Calculated properties

Task: estimate the r2SCAN result for Ni$_{2}$CoV (space group P4/mmm).
Answer: total magnetic moment per atom 0.03 Bohr magnetons per atom

Task: estimate the r2SCAN result for BiHoLi$_{2}$S$_{4}$ (space group P2/m).
Answer: DOS effective mass m$_{d}$* of the conduction band 1.4 m0, conduction-band effective DOS at 300 K 4.2e+19 cm⁻³, CB1–CB2 separation 0.09 eV, effective mass (holes) 0.44 m0, m*$_{DOS}$,h 0.57 m0 and N$_{v}$ at 300 K 1.1e+19 cm⁻³